Simulation summary

PET-MAD-S 1.6 (machine-learned potential) gives Nb4Mo3WB4 (Cm) a transverse speed of sound in a polycrystal of 4.062 km/s and an elastic Debye temperature of 570.5 K.
MACE-MPA-0 (machine-learned potential) predicts that ordered K2.5Rb0.5AuBr2 (C2, monoclinic) has a transverse speed of sound in a polycrystal of 1.365 km/s and an elastic Debye temperature of 134.2 K.
PET-OMAD-S (machine-learned potential) gives ordered TiRhAs0.75P0.25 (P-43m, cubic) a transverse speed of sound in a polycrystal of 2.814 km/s and an elastic Debye temperature of 371.7 K.
MACE-MPA-0 (machine-learned potential) predicts that Ni2PdSi4 (Cm, monoclinic) has a transverse speed of sound in a polycrystal of 2.823 km/s and an elastic Debye temperature of 392.2 K.
PET-MAD-S 1.6 (machine-learned potential) gives Sr6AsP2At3 (C2/m, monoclinic) a transverse speed of sound in a polycrystal of 1.736 km/s and an elastic Debye temperature of 172.2 K.
r2SCAN gives ReWCr10 (P-1) a transverse speed of sound in a polycrystal of 3.731 km/s and an elastic Debye temperature of 540.0 K.
PBEsol gives CaRhCoP2 (I-4m2, tetragonal) a transverse speed of sound in a polycrystal of 3.619 km/s and an elastic Debye temperature of 490.9 K.
PET-MAD-S 1.6 (machine-learned potential) predicts that ordered AgGaTe0.5Se1.5 (Fmm2, orthorhombic) has a transverse speed of sound in a polycrystal of 1.713 km/s and an elastic Debye temperature of 193.2 K.
PBEsol predicts that ordered AgSn0.5Si1.5As3 (P1, triclinic) has a transverse speed of sound in a polycrystal of 2.263 km/s and an elastic Debye temperature of 264.5 K.
PBEsol gives Zr5Fe4Co (P4/mmm) a transverse speed of sound in a polycrystal of 2.620 km/s and an elastic Debye temperature of 353.1 K.
PET-MAD-S 1.6 (machine-learned potential) predicts that ordered SrPdSi1.5Ge1.5 (C2, monoclinic) has a transverse speed of sound in a polycrystal of 2.474 km/s and an elastic Debye temperature of 305.7 K.
PET-OMAD-S+D3(BJ) (machine-learned potential) gives KRb5Br6 (Cm, monoclinic) a transverse speed of sound in a polycrystal of 1.368 km/s and an elastic Debye temperature of 137.2 K.